transition-state theory on optB88-vdW//r2SCAN+rVV10 run on amorphous HfO2 with 6.7 OH/nm², reaction MoO2Cl2 → MoO2Cl* + Cl* at a full inhibitor layer of acetylacetone (enol) (bound by Hacac + OH* → C5H7O2* + H2O; 3.3 per nm²), less one molecule per cell,, supercell area 1.19 nm², p_gas = 10 Pa (remark: not checked against measurements; from a constrained structure, not a true saddle; one patch of a glass that a learned potential made; the top may be a constrained point on the way into the layer; with estimated vibrations) finished: log10 of the surface reaction rate constant relative to the adsorbed state, k in s⁻¹, T = 400 °C = 3.1
DFT (LDA) run on parallel bilayer of SnS2 on GaSe in AbbA AbC stacking, site order bottom to top, uppercase = anion, coherently strained layers (remark: not checked against measurements) finished: ΔE relative to the AbbA BcA configuration = 70.61 meV per unit cell, interlayer distance between facing atomic planes = 3.721 angstrom, potential step ΔV (upper minus lower vacuum) = -39.9 mV
optB88-vdW//r2SCAN+rVV10 run on amorphous SiO2 with 4.1 OH per nm², MoCl5 adsorbed on a full inhibitor layer of dichlorodimethylsilane (bound by SiMe2Cl2 + H* → SiC2H6Cl* + HCl; 2.8 per nm²), less one molecule per cell,, 1.45 nm² cell (remark: not checked against measurements; one patch of a glass that a learned potential made; the slab has a lower form) finished: ΔE_ads for the molecularly adsorbed state (negative = stable) = -0.86 eV
PBE0-D3(BJ)//ωB97X-D3(BJ) run on gas-phase dissociative electron attachment e⁻ + HfCl3(OSiMe3) → HfCl3 + OSiMe3⁻ (remark: not checked against measurements) finished: thermodynamic threshold (T = 0 K) = 3.30 eV
ωB97M-V//ωB97X-D3(BJ) run on the gas-phase dissociation RuHF2⁺ → RuHF⁺ + F (remark: not checked against measurements) finished: D(0 K) = 3.12 eV
r2SCAN+rVV10 run on Ta(110) with Ni in a quarter of its top layer (remark: the slab's magnetism may be an artefact; the added element's arrangement is assumed) finished: work function φ = 4.49 eV
B2GP-PLYP-D3(BJ)//ωB97X-D3(BJ) run on cleavage of the MnI2–I bond in gas-phase MnI3 (remark: not checked against measurements) finished: dissociation energy at 0 K = 0.81 eV
r2SCAN+rVV10 run on non-crystalline Si4O5N2, one HF molecule, at the bottleneck of one simulation cell, within a ring of 8 Si, 1 N and 7 O, centered 2.34 Å from the nearest atom of the unperturbed glass, shortest contact H···O 1.80 Å (remark: a learned potential made the glass; for the intact gas, which may also react with the glass; one of the path's saddles is unconfirmed, so the barrier may be too low; the top is approximate, as no saddle converged) finished: jump length across the barrier = 3.4 angstrom, largest net host-atom displacement for the hop across the barrier = 0.1 angstrom, barrier height of that single hop above the higher of its two minima, at coarser numerical settings = 0.34 eV, single-hop migration barrier from the deeper site (coarser settings) = 0.35 eV
ωB97X-D3(BJ) run on gaseous RhS⁻, triplet, anion of: rhodium monosulfide finished: internuclear separation R(Rh–S) = 2.093 angstrom
harmonic transition-state theory on optB88-vdW//rev-vdW-DF2 run on reaction SiH2SiH2* → 2 SiH2* on Si-terminated MnP-type RhSi(011) (axes b < a < c) (remark: the same calculation in rev-vdW-DF2 missed its lab check on barriers) finished: log10 of the rate constant of the forward reaction in s⁻¹ at 200 °C = 7.4, log10 of the rate constant of the forward reaction in s⁻¹ at 300 °C = 8.5, log10 of the rate constant of the forward reaction in s⁻¹ at 400 °C = 9.2, log₁₀(k_−1/s⁻¹), reverse step, per site with θ = 1 for each reacting adsorbate, T = 300 °C = 4.9
PBE0-D3(BJ)//ωB97X-D3(BJ) run on e + ReO2(OH) → OH + ReO2+ + 2e (dissociative ionization, gas phase) (remark: not checked against measurements; a ground state's spin is unsure) finished: thermodynamic threshold (T = 0 K) = 14.35 eV
DFT (LDA) run on rock salt GaN with Lu on 8.33% of the cation sites, stress-free, one quasi-random Ga44Lu4N48 cell (remark: not checked against measurements) finished: unit-cell parameter a = 4.235 angstrom
ωB97M-V/SMD//B3LYP-D4 run on Si–N bond cleavage by F⁻ in the silicon nitride cluster model Si(NHSiH3)(NH2)2-NH2 in aqueous solution, associative pathway, 3 additional explicit waters, etchant concentration 1 mol/L (remark: this method missed its lab check; ωB97M-V's Si-N barriers are far below those from measured etch rates) finished: overall free-energy barrier ΔG‡ (25 °C, largest climb from the reactants or any earlier minimum) = 69.9 kJ mol⁻¹, log₁₀(k_TST/s⁻¹) per bond (25 °C, [etchant] = 1 M) = 0.5, dilute-limit log k at 25 °C (k = second-order Eyring rate constant per bond in M⁻¹ s⁻¹) = 0.5
DFT-PBEsol run on t-phase ZrO2 (P42/nmc) with 3.12% Ca (cation-site basis) and 1.56% compensating O vacancies (O-site basis), in-plane lattice fixed to the polar phase's (111) plane at +2% biaxial strain, most stable orientation of this phase, one Zr31CaO63 special quasirandom structure (remark: not checked against measurements; the tetragonal cell is distorted, and is tetragonal only on average) finished: ε∞ (mean) = 5.44
DFT (LDA) run on wz-AlN containing Mg and Zr at overall cation-site fractions of 12.5% and 12.5%, with the dopants arranged in unbroken columns along [0001], Al36Mg6Zr6N48 supercell, zero stress (remark: the same calculation in r2SCAN+rVV10 missed its lab check) finished: ε∞ perpendicular to c = 5.04, extraordinary component of the high-frequency dielectric tensor, E ∥ c = 5.27
DFT-r2SCAN run on Ru (ruthenium) (space group P6_3/mmc), Mg substituting for Ru at the I1 intrinsic stacking fault on (0001) (remark: not checked against measurements; the reference site may not be converged) finished: segregation energy at the site closest to the fault plane (negative = bound) = -0.353 eV
r2SCAN on r2SCAN+rVV10 geometries run on bare Mo(110), C atom (bonded to 3 H and C; one of 2 alike) of intact adsorbed tricarbonyl(2,3-dimethylbutadiene)ruthenium, coverage 0.89 per nm² (remark: at best metastable, as a reacted form is lower; a charge-transfer final state, so the main line may lie higher) finished: Bader charge on core-ionised C, counting the hole's positive charge = -1.11 e, change in adsorbate Bader electron population from the ground state to the core-hole state (overestimates electron transfer) = 0.69
DFT-PBEsol run on α-alumina (space group R-3c), C-on-Al substitution (CAl), uncharged, unpaired electrons: 1, C shifted off its ideal site finished: on-site IFC of C (softest axis) = 12.1 eV/Å², middle eigenvalue of the on-site force-constant matrix of C = 39.1 eV/Å², on-site spring constant k_max of carbon in the direction of greatest stiffness = 39.1 eV/Å²
optB88-vdW//rev-vdW-DF2 run on RuO2 adsorbed on Al-terminated RuAl(100) precovered with 20.5 O per nm², 1.07 nm² cell (remark: the same calculation in rev-vdW-DF2 missed its lab check on clean surfaces; the surface itself rearranges; the layer rearranges into a higher form than its reference, and a lower one may exist; an adsorbed state may be short-lived; the layer has a lower arrangement that the search missed; may include a further rebuilding of the surface) finished: energy of adsorption (negative = exothermic) = -1.98 eV, change in adsorbate binding energy from the clean surface (positive = weakened, negative = strengthened) = 4.45 eV
ωB97M-V//PBE0-D3(BJ) run on gas-phase reaction Ti(NMe2)3(OMe) → Ti(NMe2)2(OMe) + NMe2 (remark: not checked against measurements; unsure, as CCSD(T) disagrees) finished: reaction enthalpy for bond cleavage at 298 K = 305.6 kJ mol⁻¹, reaction Gibbs energy, ΔrG, at T = 298 K and p = 1 bar = 248 kJ mol⁻¹, reaction Gibbs energy, ΔrG, at T = 500 K and p = 1 bar = 208 kJ mol⁻¹, reaction Gibbs energy, ΔrG, at T = 700 K and p = 1 bar = 168 kJ mol⁻¹
r2SCAN + T-matrix and Boltzmann transport run on cubic BAs (space group F-43m), N on As's site, neutral (remark: this method missed its lab check) finished: defect concentration at which κ_latt(300 K) is 10% below its defect-free value = 7.6e+17 cm⁻³, defect concentration at which κ_latt(300 K) is 50% below its defect-free value = 8.6e+18 cm⁻³
r2SCAN+rVV10 run on otherwise clean Si(001)-2×1, with one Ge atom just under the site, reaction Cl* + H* → HCl(g) (recombinative desorption) at the two atoms of one dimer (Si-Cl and Si-H), 2.36 nm² cell (remark: not checked against measurements) finished: ΔE_rxn (separated products) = 2.94 eV, energy change of reaction up to the adsorbed products = 2.87 eV, desorption energy E_des (gaseous product) = 0.07 eV
DFT-r2SCAN run on monoclinic zirconia (space group P2_1/c), Mg-on-Zr substitution (MgZr), lowest-energy configuration for each charge state (remark: not checked against measurements) finished: relaxation volume in charge state 0 = 0.7 Å^3, strain derivative of the formation energy in charge state 0 under tensile biaxial strain in the (001) plane = 36 meV/%, strain derivative of the defect formation energy under uniaxial tension along [100], charge state 0 = -42 meV/%
r2SCAN+rVV10 run on Y/Ta-codoped HfO2 in the antipolar Pbca phase, 12.5 cation% Y and 12.5 cation% Ta, cell and ions relaxed to zero stress, single Hf24Y4Ta4O64 SQS cell finished: V/N_cation = 33.25 Å^3
RPBE//rev-vdW-DF2 run on reaction Ti(N(CH3)2)2Cl2* → Ti(N(CH3)2)2Cl* + Cl* on Al-terminated Al3Ti(110) (remark: this method puts whole depositions too far uphill) finished: reaction energy with each species adsorbed separately = -0.15 eV
LAK on r2SCAN geometries run on amorphous InGaZnO4 (a-InGaZnO4), hydroxyl's O at interstitial H (charge -1; with two electrons trapped on metals) (remark: such values missed their lab check; a learned potential made the glass; some sites may ionize in a larger cell; some sites aren't minima in HSE06; most sites include a lasting rearrangement of the glass; most sites are probably less stable than at charge +1) finished: mean magnitude of the ¹⁷O quadrupolar coupling constant C_Q over 63 sites = 5.84 MHz, min abs(C_Q) of ¹⁷O over 63 sites = 4.08 MHz, largest absolute ¹⁷O quadrupole coupling constant C_Q among 63 sites = 7.77 MHz, standard deviation (1σ) of the magnitude of the ¹⁷O quadrupolar coupling constant C_Q over 63 sites = 0.82 MHz, size of the quadrupole coupling C_Q of ¹⁷O (mean over the 4 sites where it's bonded to 2 Ga) = 6.03 MHz, mean absolute nuclear quadrupole coupling constant C_Q of oxygen-17 across the 3 sites bonded to 2 gallium and 1 zinc neighbours = 5.53 MHz
rev-vdW-DF2 run on Ti(CH3CH(CH3)OH)(CH3CH(CH3)O)3(NH2) adsorbed on N/Ti-terminated TiN(100) finished: sum of net atomic Bader charges over the adsorbate = -0.74 e, work function change upon adsorption at one adsorbate per 1.34 nm² = -0.90 eV, upper end of the adsorbate's harmonic vibrational spectrum = 3452 cm⁻¹
r2SCAN-D4//ωB97X-D3(BJ) run on electron-induced loss of a singly charged bromine cation from gas-phase CrOBr3 leaving neutral CrOBr2 and 2 free electrons (remark: not checked against measurements) finished: thermodynamic threshold (T = 0 K) = 14.02 eV
LC-ωPBE-D3(BJ)/SMD//B3LYP-D4 with no outer waters and a literature proton hydration energy run on aqueous half-reaction [Ru(NH3)4(H2O)2]³⁺ + e⁻ ⇌ [Ru(NH3)4(H2O)2]²⁺ (remark: the same calculation in ωB97M-V/SMD missed its lab check; the method's mean absolute error on like measurements is 0.44 V) finished: standard-state reduction potential referenced to SHE = 0.26 V
r2SCAN-D4/SMD//B3LYP-D4 run on solution-phase reaction NH2OH + SiH(SiH3)3 → Si(ONH2)(SiH3)3 + H2 (solvent: water), 1 M undissociated species in pure water, implicit solvent only (remark: checked against only a few measurements) finished: reaction free energy at 25 °C = -34.8 kJ mol⁻¹
scalar-relativistic r2SCAN run on isolated Ga⁰–I⁰ atom pair, Ga → I (at rest), vs. E_lab, classical scattering on the repulsive part of V(r), lowest state found (remark: not checked against measurements) finished: Sn(E = 155 eV) = 331 eV Å², Sn(E = 465 eV) = 628 eV Å², Sn(E = 1549 eV) = 1170 eV Å², Sn(E = 4648 eV) = 1840 eV Å²
scalar-relativistic ωB97M-V run on isolated Cu⁰–Mo⁰ atom pair, state: lowest found, energy reference: free atoms (remark: not checked against measurements) finished: interaction energy at a separation of 0.7 Å = 559.1 eV, interaction energy at a separation of 0.8 Å = 320.0 eV, interaction energy at a separation of 0.9 Å = 192.0 eV, interaction energy at a separation of 1 Å = 118.6 eV, interaction energy at a separation of 1.1 Å = 74.23 eV, interaction energy at a separation of 1.2 Å = 46.75 eV